Calculated properties

crystal  symmetry  theory  calculated band gap [eV]
Bi2YLiCs2  Ibam  HSE06  1.40